Calculated properties

Q: What does rVV10 give for orthorhombic CuGeO3 (biaxial ε_∥ = -0.5%, (001) plane) (remark: not the ground state)?
A: The magnetic moment is 0.2 μB per atom.

Task: estimate the TM result for NbCoNiSi2 (I-4m2, no. 119).
Answer: magnetic moment 0.1 μB per atom